non-crystalline Si0.5C0.5:H (32 at.% H, 2.197 g/cc) | r²SCAN (remark: a learned potential made the glass) | static dielectric constant: 7.435
non-crystalline Na2Si2O5 | r²SCAN (remark: a learned potential made the glass) | static dielectric constant: 5.89 | electronic dielectric constant: 2.27
non-crystalline zirconium yttrium tantalum oxide (Zr0.56Y0.31Ta0.13O1.91) | r²SCAN (remark: a learned potential made the glass) | static dielectric constant: 22.234
non-crystalline Si0.371B0.443N0.186:H (30 at.% H, 1.733 g/cc) | r²SCAN (remark: a learned potential made the glass) | static dielectric constant: 8.737
amorphous Hf46Al35Zr19 oxide | r²SCAN (remark: a learned potential made the glass) | static dielectric constant: 17.581
non-crystalline Si0.08B0.92:H (25 at.% H, 1.876 g/cc) | r²SCAN (remark: a learned potential made the glass) | static dielectric constant: 11.457
non-crystalline Ge-Te-S (33 at.% Te and 26 at.% S, balance Ge) | r²SCAN (remark: a learned potential made the glass) | static dielectric constant: 17.511
amorphous Sn74Si26 oxide | r²SCAN (remark: a learned potential made the glass) | static dielectric constant: 11.859
non-crystalline hafnium lutetium yttrium oxide (Hf0.53Lu0.3Y0.17O1.765) | r²SCAN (remark: a learned potential made the glass) | static dielectric constant: 18.043
non-crystalline indium tin germanium oxide (In0.65Sn0.25Ge0.1O1.675) | r²SCAN (remark: a learned potential made the glass) | static dielectric constant: 15.276
non-crystalline lead tellurium oxide (Pb0.4Te0.6O1.6) | r²SCAN (remark: a learned potential made the glass) | static dielectric constant: 21.906
amorphous As24Se68Te8 | r²SCAN (remark: a learned potential made the glass) | static dielectric constant: 11.587
non-crystalline Nb-Ti-O (cation ratio Nb:Ti = 76:24) | r²SCAN (remark: a learned potential made the glass) | static dielectric constant: 25.035
non-crystalline (Ti0.67Hf0.23Si0.1)O2 | r²SCAN (remark: a learned potential made the glass) | static dielectric constant: 24.741
amorphous Al61La28Zr11 oxide | r²SCAN (remark: a learned potential made the glass) | static dielectric constant: 14.357
non-crystalline ZTO (Sn:Zn = 58:42) | r²SCAN (remark: a learned potential made the glass) | static dielectric constant: 15.811
non-crystalline IGTO (Ga:Sn:In = 40:40:20) | r²SCAN (remark: a learned potential made the glass) | static dielectric constant: 13.851
non-crystalline silicon tantalum hafnium oxide (Si0.51Ta0.31Hf0.18O2.155) | r²SCAN (remark: a learned potential made the glass) | static dielectric constant: 7.905
non-crystalline IGTO (Sn:Ga:In = 55:35:10) | r²SCAN (remark: a learned potential made the glass) | static dielectric constant: 13.363
amorphous Si80Mg15B5 oxynitride with 18% N | r²SCAN (remark: a learned potential made the glass) | static dielectric constant: 5.641
amorphous Hf77Zr14Ta9 oxide | r²SCAN (remark: a learned potential made the glass) | static dielectric constant: 19.403
non-crystalline Si24.8Al15.8O31.5N27.9 | r²SCAN (remark: a learned potential made the glass) | static dielectric constant: 7.784
non-crystalline Sb-S-Ge-Se (31 at.% S, 18 at.% Ge and 6 at.% Se, balance Sb) | r²SCAN (remark: a learned potential made the glass) | static dielectric constant: 26.104
non-crystalline hafnium zirconium aluminum lanthanum oxide (Hf0.62Zr0.16Al0.11La0.11O1.89) | r²SCAN (remark: a learned potential made the glass) | static dielectric constant: 19.635